Simulation summary

According to ωB97M-V//ωB97X-D3(BJ), the unimolecular decomposition of GaH(OH2)(g) to Ga(OH2)(g) and H(g) (remark: not checked against measurements) has a BDE(0 K) of 2.87 eV.
According to B2GP-PLYP-D3(BJ)//ωB97X-D3(BJ), the gas-phase dissociation CuClBr → CuCl + Br (remark: not checked against measurements; the double hybrid and the other functionals disagree) has a BDE(0 K) of 1.35 eV.
According to r2SCAN-D4//ωB97X-D3(BJ), the gas-phase dissociation BH2(NEt2) → BH(NEt2) + H (remark: not checked against measurements) has a BDE(0 K) of 4.29 eV.
At the B2GP-PLYP-D3(BJ)//ωB97X-D3(BJ) level, the gas-phase dissociation GaMe2Br → GaMe2 + Br (remark: not checked against measurements) shows a BDE(0 K) of 4.13 eV.